DFT results

SevenNet-l3i5 (machine-learned potential) predicts that a monoclinic Cu₂InAlO₄(010) slab (C2/m) (t_film = 7.7 Å) has a surface formation energy of 0.74 J/m2.